crystal, case, functional, remark, ⁶⁷Zn quadrupolar coupling constant C_Q [MHz]
low-density amorphous InGaZnO4 (5.53 g/cm³), "Zn atom (bonded to 5 O at 1.93 to 2.14 Å), quenched sample no. 6, free of defects", HSE06 on r2SCAN geometries, such values missed their lab check; a learned potential made the glass, 17.5